Computed values

Pb6ZnSnSe3Te5 in Amm2, No. 38 by AM05 (remark: doubtful: the cell and its end members may not have kept one structure) => E_mix (ref. Pb6Sn2Se3Te5 and Pb6Zn2Se3Te5, both Amm2) -2.016 meV/atom